Computed values

Calculations on Sn₂AlNb₅ in I4/mcm with r²SCAN yield an average volume per atom of 18.5 Å³/atom.
With HSE06, we obtain for ThLi₂Rb₂Te₄ in C2/m a calculated band gap of 2.06 eV.
With r²SCAN, we obtain for Y8As4P3S in R-3m a bulk modulus K of 87 GPa.
With r2SCAN+U, we obtain for WYCa₂O₆ in P2₁/c a principal EFG component V_zz at the W site of 13.5 ×10²¹ V/m² and an EFG asymmetry parameter η at the W site of 0.74.
With r²SCAN, we obtain for CaKAsO₄ in Cmcm an energy spacing of the two uppermost valence bands of 0.00 eV.
Calculations on GaSr₃N₃ in P6₃/m with GW (G0W0@r2SCAN) yield a calculated band gap of 1.43 eV.
With r²SCAN, we obtain for BaPd2As2 in P21/m an enthalpy of formation of -0.84 eV per atom.
With r²SCAN, we obtain for Fe₄Ca₃Si₄ in I4̄3m a Ca 3d partial density of states at the Fermi level per eV per Ca atom of 0.26, a Fe 3d partial density of states at the Fermi level per eV per Fe atom of 1.33 and a Si 3p partial density of states at the Fermi level per eV per Si atom of 0.31.